Calculated properties

Cs<sub>2</sub>ZnTe<sub>2</sub> (Pccm) | r2SCAN+rVV10 | shear modulus 5 GPa | Young's modulus 13 GPa
MgIn2GeN4 (I-42m) | r2SCAN | shear modulus 70 GPa | Young's modulus 181 GPa
Ba6Ca6Mg(CO3)13 (R3) | r2SCAN | shear modulus 29 GPa | Young's modulus 76 GPa
KTa<sub>4</sub>C<sub>2</sub>N<sub>4</sub> (P2<sub>1</sub>/m) | r2SCAN | shear modulus 48 GPa | Young's modulus 125 GPa
RbTaMoSeS<sub>3</sub> (Pmm2) | r2SCAN+rVV10 | shear modulus 28 GPa | Young's modulus 72 GPa
Ba<sub>3</sub>Sc<sub>4</sub>O<sub>9</sub> (R-3) | r2SCAN+rVV10 | shear modulus 69 GPa | Young's modulus 177 GPa
Zr4P2Te3 (P-3m1) | r2SCAN+rVV10 | shear modulus 31 GPa | Young's modulus 79 GPa
AgAlI4 (P-42c) | r2SCAN+rVV10 | shear modulus 5 GPa | Young's modulus 14 GPa
Hf<sub>7</sub>O<sub>11</sub>N<sub>2</sub> (P1) | r2SCAN+rVV10 | shear modulus 98 GPa | Young's modulus 259 GPa
Pd6Se (P4/mmm) | PBEsol | shear modulus 49 GPa | Young's modulus 134 GPa
Ni(NO<sub>3</sub>)<sub>2</sub> (C2/c) | r2SCAN+U+rVV10 | shear modulus 8 GPa | Young's modulus 22 GPa
GeSiSe4 (I-4) | r2SCAN+rVV10 | shear modulus 16 GPa | Young's modulus 40 GPa
ZnIn2S4 (P21/m) | r2SCAN+rVV10 | shear modulus 22 GPa | Young's modulus 57 GPa
Ni<sub>8</sub>Ir<sub>18</sub>Sn (Immm) | r2SCAN | shear modulus 152 GPa | Young's modulus 394 GPa
RbCuGaAlS<sub>4</sub> (C2/c) | r2SCAN | shear modulus 23 GPa | Young's modulus 59 GPa
La2GaN3 (C2/c) | r2SCAN | shear modulus 64 GPa | Young's modulus 166 GPa
Lu<sub>3</sub>Hf<sub>2</sub>N<sub>5</sub> (R-3m) | r2SCAN | shear modulus 174 GPa | Young's modulus 416 GPa
GeSe (Pmn2<sub>1</sub>) | r2SCAN+D4 | shear modulus 16 GPa | Young's modulus 37 GPa
Hf3Zr2Hg2C2N2 (R-3m) | PBEsol | shear modulus 79 GPa | Young's modulus 205 GPa
BiRh<sub>2</sub>Te<sub>3</sub> (Pc) | r2SCAN | shear modulus 46 GPa | Young's modulus 119 GPa
Al<sub>2</sub>SbAs (Pmc2<sub>1</sub>) | r2SCAN+rVV10 | shear modulus 37 GPa | Young's modulus 93 GPa
Ba2TiNbO6 (Fm-3m) | r2SCAN | shear modulus 108 GPa | Young's modulus 271 GPa
Si<sub>7</sub>B<sub>5</sub>C<sub>7</sub> (Cm) | r2SCAN | shear modulus 180 GPa | Young's modulus 420 GPa
Sc<sub>7</sub>Ga(AsO<sub>4</sub>)<sub>8</sub> (C2/m) | r2SCAN | shear modulus 53 GPa | Young's modulus 133 GPa